crystal & theory & remark & result \\
\hline
Rb3AuO(110) deposited on SnWO4(010) & r2SCAN+rVV10 with HSE06 band edges & - & Ev(Rb3AuO) - Ev(SnWO4) 0.905 eV; Ec(Rb3AuO) - Ec(SnWO4) 0.0999 eV \\
t-HfO2(101) deposited on RbErS2(0001) & r2SCAN+rVV10 with HSE06 band edges & 4f levels left out & Ev(HfO2) - Ev(RbErS2) -5.58 eV; Ec(HfO2) - Ec(RbErS2) -2.44 eV \\
RbN3(112) deposited on Cu2HgSiTe4(110), lattice match 2 & r2SCAN+rVV10 with HSE06 band edges & - & Ev(RbN3) - Ev(Cu2HgSiTe4) -1.97 eV; Ec(RbN3) - Ec(Cu2HgSiTe4) 2.90 eV \\
Zr3GeO8(101) deposited on hexagonal MoTe2(0001) & r2SCAN+rVV10 with HSE06 band edges & - & Ev(Zr3GeO8) - Ev(MoTe2) -2.21 eV; Ec(Zr3GeO8) - Ec(MoTe2) 2.30 eV \\
Fm-3m PbTe(110) on F-43m ZnSe(110) & r2SCAN+rVV10 with HSE06 band edges & - & Ev(PbTe) - Ev(ZnSe) 0.926 eV; Ec(PbTe) - Ec(ZnSe) -1.03 eV \\
SiO2(100) [I-42d] deposited on BaTiF6(01-12) & r2SCAN+rVV10 with HSE06 band edges & - & Ev(SiO2) - Ev(BaTiF6) 1.06 eV; Ec(SiO2) - Ec(BaTiF6) 2.25 eV \\
GdAlO3(100) deposited on Lu2O3(110) & r2SCAN+rVV10 with HSE06 band edges & 4f levels left out & Ev(GdAlO3) - Ev(Lu2O3) -0.685 eV; Ec(GdAlO3) - Ec(Lu2O3) 0.436 eV \\
BaO(100) deposited on SnO2(100) & r2SCAN+rVV10 with HSE06 band edges & - & Ev(BaO) - Ev(SnO2) 2.75 eV; Ec(BaO) - Ec(SnO2) 3.12 eV \\
P63/mmc MoSe2(0001) on Pnma SrCO3(100), fit 2 & r2SCAN+rVV10 with HSE06 band edges & - & Ev(MoSe2) - Ev(SrCO3) 1.92 eV; Ec(MoSe2) - Ec(SrCO3) -3.08 eV \\
Pnma GeSe(001) on P21/m Bi2In4S9(001) & r2SCAN+rVV10 with HSE06 band edges & - & Ev(GeSe) - Ev(Bi2In4S9) 1.86 eV; Ec(GeSe) - Ec(Bi2In4S9) 0.882 eV \\
YCuS2(101) deposited on MgSc2S4(100) & r2SCAN+rVV10 with HSE06 band edges & - & Ev(YCuS2) - Ev(MgSc2S4) 0.897 eV; Ec(YCuS2) - Ec(MgSc2S4) 0.940 eV \\
SiSe2(110) deposited on KZnF3(100) & r2SCAN+rVV10 with HSE06 band edges & - & Ev(SiSe2) - Ev(KZnF3) 1.63 eV; Ec(SiSe2) - Ec(KZnF3) -2.09 eV \\
PrAlO3(11-20) deposited on cubic CdS(110) & r2SCAN+rVV10 with HSE06 band edges & 4f levels left out & Ev(PrAlO3) - Ev(CdS) -1.75 eV; Ec(PrAlO3) - Ec(CdS) 1.58 eV \\
YF3(010) deposited on CuInS2(110) & r2SCAN+rVV10 with HSE06 band edges & - & Ev(YF3) - Ev(CuInS2) -5.35 eV; Ec(YF3) - Ec(CuInS2) 3.78 eV \\
F-43m ErNiSb(100) on P4/nmm SnO(001) & r2SCAN+rVV10 with HSE06 band edges & 4f levels left out & Ev(ErNiSb) - Ev(SnO) 0.400 eV; Ec(ErNiSb) - Ec(SnO) 0.555 eV \\
Pnma LaInO3(001) on I-42d CuInSe2(110), fit 2 & r2SCAN+rVV10 with HSE06 band edges & - & Ev(LaInO3) - Ev(CuInSe2) -1.80 eV; Ec(LaInO3) - Ec(CuInSe2) 1.81 eV \\
ZnGeN2(120) deposited on monoclinic BiVO4(11-1) & r2SCAN+rVV10 with HSE06 band edges & - & Ev(ZnGeN2) - Ev(BiVO4) 0.572 eV; Ec(ZnGeN2) - Ec(BiVO4) 0.698 eV \\
orthorhombic CaSnO3(010) deposited on InP(110) & r2SCAN+rVV10 with HSE06 band edges & - & Ev(CaSnO3) - Ev(InP) -2.27 eV; Ec(CaSnO3) - Ec(InP) 0.554 eV \\
MgH2(110) deposited on hexagonal MoTe2(0001), lattice match 2 & r2SCAN+rVV10 with HSE06 band edges & - & Ev(MgH2) - Ev(MoTe2) -2.10 eV; Ec(MgH2) - Ec(MoTe2) 1.58 eV \\
NdN(100) deposited on SrO(100) & r2SCAN+rVV10 with HSE06 band edges & 4f levels left out & Ev(NdN) - Ev(SrO) 2.51 eV; Ec(NdN) - Ec(SrO) -1.77 eV \\
TlCl(100) deposited on NdN(100) & r2SCAN+rVV10 with HSE06 band edges & 4f levels left out & Ev(TlCl) - Ev(NdN) -1.27 eV; Ec(TlCl) - Ec(NdN) 0.496 eV \\
F-43m BAs(110) on I-42d AgInSe2(110) & r2SCAN+rVV10 with HSE06 band edges & - & Ev(BAs) - Ev(AgInSe2) 0.592 eV; Ec(BAs) - Ec(AgInSe2) 1.46 eV \\
BaI2(100) deposited on CaMoO4(001) & r2SCAN+rVV10 with HSE06 band edges & - & Ev(BaI2) - Ev(CaMoO4) 2.37 eV; Ec(BaI2) - Ec(CaMoO4) 1.45 eV \\
NaF(100) deposited on hexagonal CdSe(11-20) & r2SCAN+rVV10 with HSE06 band edges & - & Ev(NaF) - Ev(CdSe) -3.26 eV; Ec(NaF) - Ec(CdSe) 4.11 eV \\